According to HSE06 ΔSCF on r²SCAN+rVV10 geometries, a surface Hf atom (bonded to 6 O, and to O of the adsorbate; 1.1 Å below the adsorbate-free surface's top heavy atom) beside intact adsorbed SiMe3(OMe) on clean monoclinic HfO₂(-111) surface (areal coverage of 0.76 per square nanometer) (remark: its lab check passed, but had no case like this; less sure for a transition metal in a compound) has a ΔBE(Hf 4f7/2) vs. the substrate peak of 0.36 eV.
At the optB88-vdW//rev-vdW-DF2 level, the reaction 1/2 [RhCl(PF3)2]2(g) + 1/2 H2O(g) → Rh(s) + 2 PF3(g) + 1/4 O2(g) + HCl(g) (remark: this method missed its lab check, putting depositions too far uphill) shows a thermodynamic driving force as ΔG of reaction at 300 °C, each gas at 1 bar of 0.06 eV.
According to binary-encounter-Bethe (BEB) theory on Hartree-Fock orbitals with an ωB97M-V threshold, gaseous Mg(NCO)2 (name: bis(isocyanato)magnesium) (remark: this method missed its lab check) has a maximum total electron-impact ionization cross section of 10.9 Å².
At the HSE06 on r²SCAN geometries level, diamond (Fd-3m) with Ga on 0.781% of the C sites (1.4×10²¹ cm⁻³) (periodic array of neutral dopants, at the undoped r2SCAN lattice, no spin-orbit coupling) (remark: not checked against measurements; its carriers are neither clearly free nor bound; the valence band edge is ill-defined) shows a theoretical mean energy of the minority-spin in-gap impurity band above the valence band maximum of 0.58 eV, a theoretical minority-spin in-gap impurity band minimum (energy above the VBM) of 0.42 eV, a theoretical in-gap impurity band (IB) upper edge for minority spin (VBM = 0) of 0.82 eV, a band filling of the minority-spin impurity states in the gap of 56 %, a percentage gallium character of the dopant-induced in-gap band in the minority spin channel of 22 % and a fraction of the minority-spin in-gap impurity band localized on the nearest neighbors of Ga of 30 %.
According to r²SCAN molecular dynamics, the recoil ejection of SiH2F from the surface of (111)-oriented Si slab with one Si-H bond per top atom, to which 3.5 HF per nm² is then added (recoil: 4.737 eV to whole SiH₂F, direction: outward normal, surface attachment: 1 Si-Si bond, depth of group's Si below highest atom: 0.64 Å, cell: 1.15 nm², temperature: 0 K, one trajectory) has a maximum attractive force on the departing SiH₂F of 2.10 eV/Å, an increase in SiH₂F height at maximum force F_max of 0.610 Å, a SiH₂F desorption angle, measured from the normal as it comes clear of 23 deg, a parallel kinetic energy E_∥ of SiH₂F on clearing the surface of 0.03 eV, an internal kinetic energy of SiH₂F at the moment of escape of 0.07 eV and a slab kinetic energy as SiH₂F clears the surface of 0.64 eV.
At the DFT-r2SCAN level, an O atom (bonded to 3 In and 1 Zn; 3.26 Å from the defect) at an O vacancy holding one H (charge +1; as H on metal; the missing O was bonded to 4 In; nearest metals In at 2.1 Å, In at 2.2 Å, In at 2.2 Å, In at 2.4 Å and In at 3.8 Å) in amorphous In-Zn oxide (In:Zn = 5:1) (remark: such values missed their lab check; a learned potential made the glass; includes a lasting rearrangement of the glass) shows a C_Q (e²qQ/h) of ¹⁷O of -3.24 MHz and a quadrupolar asymmetry parameter η_Q of 0.58.
According to r²SCAN+rVV10//rev-vdW-DF2, the reaction Rh(CH2CHCH2)(CO)2* → Rh(CH2CHCH)(CO)2* + H* on Al/Rh-terminated RhAl(110) precovered with 5.9 CH3 per nm² (1.01 nm² cell) (remark: the same calculation in rev-vdW-DF2 missed its lab check on clean surfaces' barriers; the barrier may be too high, as the path starts above the reactants' lowest state; the layer rearranges into a higher form than its reference, and a lower one may exist) has an energy barrier for the surface reaction from the adsorbed initial state of 2.06 eV, an E_TS − E(gas-phase reactant) of -0.62 eV and a change in transition-state energy from the clean surface, with both energies relative to the gas of 1.61 eV.
According to DFT-r2SCAN, a Zn atom (bonded to 5 O; 3.22 Å from the defect) at interstitial H (charge -1; as H on metal; nearest metals Ga at 1.5 Å, Ga at 2.6 Å, Ga at 2.6 Å, In at 2.9 Å and Zn at 3.2 Å) in a-InGaZnO (In:Ga:Zn = 1:4:1) (remark: not checked against measurements; a learned potential made the glass; usually not the lowest form at this charge; includes a lasting rearrangement of the glass; without the cell's charged background, about 0.2 eV higher per unit of positive charge; with the core hole its sign may differ) has an initial-state Zn 1s core-level shift (CLS) from the mean Zn binding energy in the defect-free film of -0.35 eV and an initial-state Zn 1s core-level binding energy shift relative to the same atom in the defect-free structure of -0.31 eV.
According to LAK on r²SCAN geometries, an In atom (bonded to 5 O; to 6 O without the defect; 2.66 Å from the defect) at an O vacancy (charge +2; the missing O was bonded to 2 In and 2 Ga; nearest metals In at 2.2 Å, Ga at 2.3 Å, Ga at 2.4 Å, In at 2.7 Å and Ga at 3.3 Å) in amorphous InGaZnO₄ (remark: such values missed their lab check, which had only other elements; a learned potential made the glass) has a ¹¹⁵In quadrupolar coupling constant C_Q of -313 MHz.
At the RPBE//rev-vdW-DF2 level, Al(CH3CH(CH2)CH3)I2 adsorbed on Al/Cu-terminated η2-CuAl(001) (axes b < c < a) (remark: the same calculation in rev-vdW-DF2 missed its lab check) shows an adsorption energy (negative values indicate binding) of -1.15 eV and an E_form using solid Al and CH₄, HI and H₂ gases as references of 0.09 eV.
According to rev-vdW-DF2, the reaction H2* → 2 H* on Ni-terminated δ-Ni2Si(100) (axes b < a < c) precovered with 13.4 Si per nm² (1.05 nm² surface supercell) (remark: not checked against measurements; the surface itself rearranges) has a Δ_rE for separately adsorbed species of -1.25 eV.
At the r²SCAN+rVV10 level, a 180° domain wall on the (110) plane of Pca2_1 ZrO₂ (a twin that exchanges a and b, by the operation (b,a,-c)) shows a d_mean(Zr) inside a domain of 2.160 Å, a Zr mean bond length (domain wall) of 2.163 Å and a Zr mean bond length (moving domain wall, transition state) of 2.191 Å.
According to r²SCAN-D4//ωB97X-D3(BJ), the gas-phase protolysis Ru(dmpd)2 + HI → Ru(dmpd)I + Hdmpd (Hdmpd: 2,4-dimethyl-1,3-pentadiene, dmpd: 2,4-dimethylpentadienyl) (remark: the same calculation in ωB97M-V missed its lab check on activation energies) has a 298 K enthalpy of the transition structure for elementary step 2 of 2 on the singlet PES relative to infinitely separated reactants of -0.1 kJ mol⁻¹.
According to harmonic transition-state theory on optB88-vdW//rev-vdW-DF2, the reaction SiH₃N(C(CH₃)(NCH₃))(CH₃)* → SiH₂N(C(CH₃)(NCH₃))(CH₃)* + H* on Ni/Si-terminated NiSi(010) (axes b < a < c) (remark: the same calculation in rev-vdW-DF2 missed its lab check on barriers; it probably has a faster way to split) has a log10 of the forward rate coefficient in s⁻¹ at 200 °C of 12.6, a log10 of the forward rate coefficient in s⁻¹ at 300 °C of 12.6, a log10 of the forward rate coefficient in s⁻¹ at 400 °C of 12.6, a common logarithm of the rate constant of the back reaction in s⁻¹ per site, at 300 °C and unit coverages of 5.3 and a log₁₀ of the surface reaction probability per collision from the gas phase at 300 °C of 0.0.
According to rev-vdW-DF2, an ordered monolayer of C6H6O (R-OH → RO* + ½ H2, R = phenyl) on clean Cu(100) (coverage 5.26 molecules nm⁻², 2 per surface cell) (remark: this kind of calculation missed its lab check; such tilts were far too large) has an average tail tilt angle from the surface normal of 11 deg.
According to harmonic transition-state theory on RPBE//rev-vdW-DF2, the decomposition of adsorbed SiFI to adsorbed SiF and adsorbed I on silicon-terminated HfSi(210) (indexed with b < c < a) has a log10 of the forward rate coefficient in s⁻¹ at 200 °C of 7.2, a log10 of the forward rate coefficient in s⁻¹ at 300 °C of 8.2, a log10 of the forward rate coefficient in s⁻¹ at 400 °C of 8.9 and a common logarithm of the rate constant of the back reaction in s⁻¹ per site, at 300 °C and unit coverages of 8.8.